1. amorphous SiO2 with 4.1 OH per nm², Cl atom (in Cl2Si; bonded to Si; one of 2 alike) of the adsorbed product of the step O-H* + O-SiCl3* → (O)2SiCl2* + HCl (earlier: SiCl4 binds at O-H and loses Cl as HCl), coverage 0.69 per nm²: PBEsol ΔSCF on r²SCAN+rVV10 geometries (remark: not checked against measurements; one small patch, and a learned potential made the glass; the surface is metastable, as it has a lower form; the product may have lower forms) Cl 2p3/2 binding energy minus that of Cl bonded to Si in gaseous SiCl₄ -0.60 eV